r²SCAN+rVV10 run on (010)-oriented ordered MoTe0.5Se1.5 surface (space group Pbcm) finished: ionization potential = 5.23 eV
phonons alone in r²SCAN, at 300 K run on Pd2Al (space group Pnma) finished: r2SCAN electron mean free path at room temperature, including any spin-orbit correction = 10.7 nm, intrinsic (phonon-limited) resistivity ρ at room temperature = 13.05 micro-ohm cm
r²SCAN, of the electrons alone, at long wavelengths run on Lu2(CN2)3 (space group R-3c) finished: refraction index = 1.906, optical anisotropy Δn = 0.556
Meep, on r²SCAN run on ordered Sr0.75Ca0.25Si2 (space group R32) finished: wire grid polarizer contrast ratio at 193 nm = 11.8 dB, wire grid polarizer transmission (193 nm) = 28 %
r2SCAN meta-GGA run on Pr12Ni6Ge (space group Im-3) finished: volume per atom = 26.8 Å³ per atom
r2SCAN meta-GGA run on CaPt4Si2 (space group P42/mnm) finished: room-temperature resistivity = 31.0 micro-ohm cm
r2SCAN meta-GGA run on YInS3 (space group P212121) finished: net spin moment = 0.00 μB/atom
HSEsol run on ordered Mg0.5Zn0.5Te (space group P-4m2) finished: net spin moment = 0.00 μB/atom
HSE06 hybrid DFT run on TmAgTe2 (space group P-3m1) (remark: 4f levels left out) finished: calculated lowest direct bandgap = 1.99 eV, calculated Eg^SOC = 1.00 eV
Boltzmann equation in r²SCAN, with Be's mass set to 24.3 run on chalcopyrite BeSnAs2, temperature: 300, mass of: Be, mass: 24.3 finished: coherence fraction κC/(κP + κC) at room temperature from r2SCAN BTE calculations with one element's mass modified = 0.52 %, four-phonon scattering fraction for heat-carrying modes at room temperature from the Boltzmann transport equation with r2SCAN and an altered atomic mass for one element = 7.7 %, phonon mean free path at 50% cumulative lattice thermal conductivity at room temperature (BTE, r2SCAN, one element's mass changed) = 220.6 nm, lattice thermal conductivity along the a axis at room temperature from the Boltzmann transport equation in r2SCAN with the atomic mass of one element changed = 24.21 W m⁻¹ K⁻¹, phonon thermal conductivity along the b axis at room temperature from r²SCAN Boltzmann transport calculations with the mass of one atomic species modified = 24.21 W m⁻¹ K⁻¹, lattice thermal conductivity along the c axis at room temperature (BTE, r2SCAN, one element's mass modified) = 21.72 W m⁻¹ K⁻¹
phonons alone in r²SCAN, at 300 K run on ordered W0.5Mo0.5 (space group P4/nmm) finished: electron MFP at room temperature from r²SCAN = 15.4 nm
a fit to the RPA's screening (on r²SCAN's bands) run on CsCuZrSe3 (space group Cmcm) finished: screening parameter μ = 1.20 Å⁻¹